First-principles data

[HSE06 + spin-orbit coupling] Sr2SiS4 (P21/m), holes: maximum S²σ/τ at 300 K = 9.9 ×10¹⁰ W/(m K² s), maximum S²σ/τ at 600 K = 20 ×10¹⁰ W/(m K² s), maximum S²σ/τ at 900 K = 30 ×10¹⁰ W/(m K² s)